Computed values

monoclinic ZrSi$_3$C$_2$Ge$_2$ (No. 6) was studied in DFT-PBE, where its mass density equals 4.647 g/cm^3, its avg. NN distance r$_{NN}$ equals 2.083 angstrom, its lattice parameter a equals 5.195 angstrom, its lattice constant b equals 3.070 angstrom, its unit-cell edge length c equals 7.725 angstrom and its β angle of the conventional unit cell equals 90.09 degrees.

Within EAM (force field), CoPtNi2Al4 (I4/mmm) is found to have a mean atomic volume of 13.5 A^3/atom.

Within PBEsol0, a two-dimensional crystal of Bi$_6$SSe$_4$Te$_4$ is found to have a calculated direct gap E$_g$,dir of 2.209 eV.

TiWCN (R3m) was studied in DFT-PBEsol, where its frequency of the lowest Γ-point optical mode (negative values denote imaginary frequencies) equals 176.7 cm^-1.

orthorhombic NaLi$_2$F$_3$ (No. 71) (pressurized to 6 GPa) was studied in DFT-PBE, where its calculated direct gap E$_g$,dir equals 7.801 eV.

tetragonal platinum monosulfide (-2% isotropic strain within the (001) plane) was studied in GFN1-xTB (tight binding) (remark: doubtful: it relaxed to a cell whose proportions differ from the given one's by over 8%), where its strain energy E$_s$ equals 3.911 meV per atom and its mean in-plane stress (negative in compression) equals -1.576 GPa.

monoclinic InCuO (No. 13) (+1.5% axial strain in the [100] direction) was studied in DFT-PBEsol, where its density of electronic states g(E) within roughly 0.4 eV on either side of the Fermi level equals 0.242 states/eV per atom and its strain energy E$_s$ equals 0.177 meV per atom.

orthorhombic MnFePtCo$_5$ (No. 47) (-2.4% axial strain in the [001] direction) was studied in DFT-PBEsol, where its longest Co bond length in the first coordination shell equals 2.633 angstrom and its mean strain normal to the load axis equals 0.491 %.

tetragonal ordered Hf$_{0.5}$Zr$_{0.5}$O$_2$ (No. 115) was studied in DFT-PBEsol, where its calculated band gap E$_g$ equals 4.22 eV.

HfTi4C2N3 (Imm2) (+2% biaxial strain in the (001) plane) was studied in DFT-PBE, where its lattice parameter a equals 3.149 angstrom, its lattice constant b equals 4.427 angstrom, its unit-cell edge length c equals 15.25 angstrom, its mass density equals 6.810 g/cm^3, its avg. NN distance r$_{NN}$ equals 2.164 angstrom and its distance from titanium to the closest atom in its first coordination shell equals 2.123 angstrom.

monoclinic ordered Ga$_{0.5}$In$_{0.5}$As$_{0.5}$Sb$_{0.5}$ (No. 12) (pressurized to 6 GPa) was studied in DFT-PBE, where its density of electronic states g(E) within roughly 0.2 eV on either side of the Fermi level equals 0.357 states/eV per atom.

Within DFT-PBE, cubic Li$_2$PdCd (No. 225) is found to have a density of electronic states g(E) within roughly 0.2 eV on either side of the Fermi level of 0.333 states/eV per atom and an avg. Fermi velocity v$_F$ of 8.783 10⁵ m/s.

Within optB88-vdW, hexagonal Ni$_2$In (No. 194) (remark: doubtful) is found to have a density of electronic states g(E) within roughly 0.2 eV on either side of the Fermi level of 0.606 states/eV per atom.

hexagonal tantalum diselenide (No. 194) was studied in PBE+D3(BJ), where its density of electronic states g(E) within roughly 0.2 eV on either side of the Fermi level equals 0.813 states/eV per atom, its G$_H$ equals 26.41 GPa, its polycrystalline Young's modulus (Hill) equals 67.58 GPa, its c$_{11}$ equals 160.9 GPa, its c$_{12}$ equals 53.56 GPa and its c$_{13}$ equals 9.60 GPa.

tetragonal PbSiGe$_2$ (No. 115) (under biaxial strain of +1% in the (001) plane, other dimensions fixed) was studied in rSCAN, where its calculated band gap E$_g$ equals 0.00 eV.

Within MACE-MPA-0 (machine-learned potential), cubic ordered Hf$_{0.25}$Zr$_{0.75}$N (No. 221) is found to have a G$_H$ of 125.0 GPa, a polycrystalline Young's modulus (Hill) of 322.9 GPa, a c$_{11}$ of 493.6 GPa, a c$_{12}$ of 140.7 GPa and a c$_{44}$ of 98.95 GPa.

Within DFT-PBEsol, HfZrS4 (P21/m) is found to have a Debye characteristic temperature from elastic data of 332.8 K.

Within DFT-r2SCAN, AuCu3-type ThSn3 (Pm-3m) is found to have a ΔE$_f$ of -0.42 eV per atom.

Within SevenNet-l3i5 (machine-learned potential), trigonal Na$_2$BiAsSnS$_6$ (No. 143) is found to have a ΔE$_f$ of -0.55 eV per atom.

rhombohedral antimony tritelluride (No. 166) was studied in PBE+D3(BJ), where its frequency of the lowest Γ-point optical mode (negative values denote imaginary frequencies) equals 52.02 cm^-1.

Within DFT-PBE, tetragonal BaMnAsBi (No. 139) is found to have a Debye characteristic temperature from elastic data of 212.7 K.

monoclinic TaNb$_2$AsO$_{10}$ (No. 6) was studied in SCAN, where its electron effective mass equals 0.74 m₀.

Within DFT-r2SCAN, trigonal ordered Zr$_{0.5}$Ti$_{0.5}$SiO$_4$ (No. 150) (P321 ordering, 100% unlike pairs) is found to have a ΔE$_f$ of -3.15 eV per atom.

Within CHGNet 0.3.0 (machine-learned potential), a sheet of VTe2 is found to have a frequency of the lowest Γ-point optical mode (negative values denote imaginary frequencies) of 65.01 cm^-1.